Relaxed structures from a DFT study of Cu substituting for Ni at the coincidence interface of Pnma NiSi(010) with Ta-terminated WC-type TaN(0001)

They can include metastable forms and reference structures, such as a clean host or a free molecule. Learned potentials proposed many of the starting structures, and made any amorphous part.

A slab (CuN57Ni71Si72Ta76), relaxed in r2SCAN with the first 58 atoms held:
277
Lattice="5.1101 5.5699 0 -15.3303 11.1397 0 0 0 34.4" pbc="T T F"
N -0.074 0.085 13.691
N -1.903 2.437 13.698
N 1.021 2.714 13.693
N -3.801 4.75 13.738
N -0.84 5.051 13.725
N 2.139 5.364 13.677
N 0.242 7.666 13.691
N -10.554 9.184 13.733
N -7.588 9.476 13.725
N -4.634 9.766 13.745
N -12.416 11.509 13.699
N -9.488 11.824 13.68
N -6.497 12.125 13.7
N -11.359 14.149 13.678
N -8.415 14.457 13.674
N -8.675 6.841 13.757
N -5.695 7.109 13.754
N -2.747 7.384 13.77
N -1.7 10.045 13.775
Ta 0.819 4.392 15.137
Ta 1.862 7.042 15.098
Ta -7.904 11.197 15.1
Ta -12.706 13.131 15.128
Ta -9.766 13.466 15.105
Ta -6.839 13.784 15.136
Ta -0.34 1.745 15.156
Ta -2.147 4.115 15.248
Ta 3.726 4.629 15.182
Ta -7.13 6.185 15.24
Ta -4.139 6.348 15.224
Ta -1.116 6.737 15.195
Ta -8.928 8.512 15.241
Ta -5.986 8.781 15.188
Ta -3.072 9.076 15.245
Ta -0.087 9.301 15.15
Ta -13.846 10.562 15.159
Ta -10.824 10.837 15.226
Ta -4.951 11.445 15.183
Si 2.403 5.701 17.246
Ni -6.505 12.171 17.19
Ni 1.123 1.718 17.268
Si -0.159 3.743 17.339
Ni 0.737 7.537 17.307
Si -10.601 8.76 17.346
Si -7.922 10.109 17.319
Si -12.514 11.301 17.301
Si -9.82 14.911 17.269
Ni -1.857 2.303 17.388
Si -2.525 5.937 17.367
Si -5.017 9.732 17.426
Si -2.6 10.581 17.409
Ni -8.991 12.522 17.361
Ni -11.563 13.456 17.361
Si -5.064 4.278 17.529
Ni -9.11 6.964 17.486
Ni -4.237 7.472 17.526
Ni -6.747 7.99 17.485
Ni -1.676 8.162 17.463
Ta -0.317 1.745 6.504
Ta -5.16 3.797 6.535
Ta -2.203 4.093 6.522
Ta 0.757 4.385 6.508
Ta 3.72 4.674 6.5
Ta -7.036 6.136 6.544
Ta -4.082 6.434 6.542
Ta -1.127 6.73 6.529
Ta 1.832 7.024 6.513
Ta -8.913 8.476 6.529
Ta -5.958 8.771 6.54
Ta -3.004 9.069 6.544
Ta -13.758 10.533 6.501
Ta -10.797 10.822 6.509
Ta -7.837 11.113 6.519
Ta -4.88 11.408 6.535
Ta -12.685 13.173 6.5
Ta -9.722 13.462 6.502
Ta -6.761 13.753 6.514
N -0.049 0.083 7.969
N -1.935 2.432 7.981
N 1.026 2.723 7.971
N -3.819 4.775 8.005
N -0.861 5.069 7.99
N 2.1 5.362 7.974
N -8.652 6.82 8.007
N -5.698 7.114 8.014
N -2.743 7.412 8.011
N 0.214 7.707 7.996
N -10.532 9.165 7.986
N -7.575 9.456 7.999
N -4.619 9.752 8.011
N -1.666 10.049 8.014
N -12.418 11.513 7.971
N -9.458 11.803 7.977
N -6.498 12.096 7.99
N -11.344 14.153 7.967
N -8.382 14.444 7.972
Ta -0.329 1.746 9.38
Ta -5.173 3.797 9.415
Ta -2.214 4.091 9.402
Ta 0.746 4.385 9.385
Ta 3.705 4.677 9.376
Ta -7.054 6.139 9.427
Ta -4.097 6.434 9.424
Ta -1.139 6.729 9.409
Ta 1.821 7.023 9.388
Ta -8.934 8.484 9.41
Ta -5.976 8.777 9.42
Ta -3.021 9.071 9.427
Ta -13.776 10.539 9.378
Ta -10.817 10.83 9.387
Ta -7.858 11.123 9.395
Ta -4.899 11.416 9.414
Ta -12.701 13.177 9.376
Ta -9.742 13.469 9.376
Ta -6.782 13.762 9.39
N -0.055 0.083 10.825
N -1.933 2.433 10.835
N 1.021 2.723 10.825
N 2.099 5.359 10.825
N -10.544 9.173 10.845
N -12.426 11.514 10.828
N -9.472 11.806 10.831
N -6.507 12.104 10.843
N -11.352 14.155 10.82
N -8.392 14.45 10.824
N -3.821 4.771 10.867
N -0.863 5.066 10.851
N -8.66 6.827 10.871
N -5.705 7.114 10.878
N -2.748 7.409 10.877
N 0.211 7.704 10.851
N -7.586 9.46 10.856
N -4.627 9.754 10.873
N -1.673 10.048 10.881
Ta -0.326 1.747 12.269
Ta -5.168 3.787 12.303
Ta -2.205 4.087 12.304
Ta 0.755 4.381 12.273
Ta 3.706 4.676 12.267
Ta -7.055 6.138 12.331
Ta -4.094 6.426 12.326
Ta -1.135 6.72 12.303
Ta 1.833 7.02 12.264
Ta -8.935 8.492 12.311
Ta -5.978 8.777 12.313
Ta -3.019 9.065 12.332
Ta -13.778 10.54 12.27
Ta -10.822 10.831 12.289
Ta -7.861 11.127 12.272
Ta -4.901 11.421 12.305
Ta -12.703 13.177 12.261
Ta -9.748 13.473 12.254
Ta -6.784 13.772 12.279
Si -0.547 1.055 18.806
Ni 3.728 4.474 18.803
Si 2.019 2.975 18.876
Ni -14.129 10.657 18.909
Si -7.921 13.857 18.857
Si -3.301 3.027 19.014
Ni -1.588 4.532 19.007
Ni 0.966 5.11 18.956
Si -0.668 6.731 18.992
Ni -11.553 10.014 19.03
Si -10.636 12.146 18.974
Ni -4.056 5.277 19.217
Si -5.766 6.773 19.163
Si -8.234 8.351 19.188
Si -3.163 8.528 19.224
Ni -6.534 10.001 19.183
Si -5.616 12.187 19.239
Ni -1.456 10.08 19.287
Ni -9.001 10.611 19.259
Ni -3.972 10.687 19.325
Ni 1.029 1.659 20.545
Ni -1.58 2.326 20.523
Si 2.674 5.702 20.509
Ni -11.701 13.507 20.532
Si -10.006 15.001 20.544
Si 0.102 3.831 20.603
Si -12.579 11.318 20.606
Ni 0.979 7.247 20.684
Ni -9.125 12.821 20.672
Si -2.409 5.776 20.782
Ni -1.546 7.94 20.821
Si -10.058 9.377 20.774
Si -7.453 11.273 20.842
Ni -6.624 13.471 20.814
Si -4.966 3.885 20.851
Si -7.487 5.744 20.94
Ni -9.189 7.216 20.933
Ni -4.11 7.261 20.905
Ni -6.648 7.918 20.945
Si -4.986 9.439 20.922
Si -0.594 1.072 22.195
Si 1.995 2.928 22.199
Ni 3.667 4.455 22.188
Ni -14.217 10.731 22.244
Si -3.117 2.921 22.332
Ni -1.439 4.441 22.34
Ni 1.105 5.112 22.265
Ni -11.672 10.057 22.348
Si -10.793 12.259 22.27
Si -8.258 14.132 22.338
Si -0.565 6.639 22.419
Ni -9.12 10.72 22.386
Ni -3.993 5.127 22.504
Si -3.112 8.515 22.547
Si -5.7 12.2 22.526
Si -5.683 6.642 22.597
Si -8.233 8.531 22.564
Ni -6.55 10.028 22.59
Ni -1.432 10.019 22.578
Ni -3.997 10.692 22.6
Ni 1.025 1.677 23.889
Ni -1.505 2.312 23.91
Si 2.707 5.635 23.921
Ni -11.784 13.529 23.909
Si -10.101 15.062 23.92
Si 0.179 3.828 23.95
Ni 1.076 7.197 24.018
Si -12.594 11.348 23.971
Ni -9.234 12.883 23.98
Si -2.346 5.711 24.095
Si -10.136 9.481 24.057
Si -7.585 11.354 24.143
Ni -6.69 13.544 24.087
Si -4.901 3.834 24.19
Ni -9.221 7.243 24.177
Ni -4.04 7.223 24.2
Ni -1.462 7.891 24.182
Si -7.505 5.695 24.307
Ni -6.645 7.89 24.285
Si -4.973 9.422 24.279
Si -0.633 0.992 25.492
Ni -14.195 10.754 25.529
Si -2.936 2.856 25.639
Ni -1.33 4.444 25.646
Ni 3.627 4.393 25.592
Ni 1.164 4.992 25.616
Ni -11.711 10.19 25.749
Ni -9.207 10.769 25.67
Si -10.745 12.459 25.652
Si -8.304 14.203 25.663
Si 1.938 2.755 25.755
Ni -3.899 5.061 25.843
Si -0.405 6.57 25.795
Si -3.047 8.576 25.779
Si -8.387 8.661 25.764
Ni -6.653 10.091 25.811
Si -5.794 12.262 25.78
Si -5.61 6.567 25.923
Ni -4.065 10.753 25.904
Ni -1.29 9.985 25.97
Ni 1.419 7.037 27.231
Ni -6.791 7.97 27.172
Ni 0.745 1.36 27.279
Ni -3.949 7.239 27.299
Ni -9.35 7.411 27.313
Si -12.543 11.618 27.349
Ni -6.868 13.566 27.311
Ni -11.614 13.787 27.34
Si 0.083 3.602 27.401
Si -4.588 3.61 27.54
Si -2.292 5.713 27.457
Si -7.591 5.981 27.541
Cu -1.31 7.801 27.527
Si -10.21 9.47 27.491
Si -10.33 15.858 27.5
Si 2.333 4.766 27.627
Si -5.088 9.252 27.552
Si -8.005 11.504 27.555
Si -1.481 1.384 27.846
Ni -2.291 3.52 27.785
Ni -10.282 11.684 27.768
Ni -2.954 9.487 27.865
Ni -5.862 11.273 27.855
Si -9.232 13.716 27.889
